Within LDA, Co7Ir (P4/mmm, no. 123) is found to have a calculated E_gap of 0.00 eV.